The (100) surface of Ti3Sn7O20 in Cmmm was studied in r²SCAN, where its surface energy σ equals 1.1 J m-2.
tetragonal Cs2BaCl4 in I-42d was studied in r2SCAN+rVV10, where its atomic volume equals 34 Å3/atom.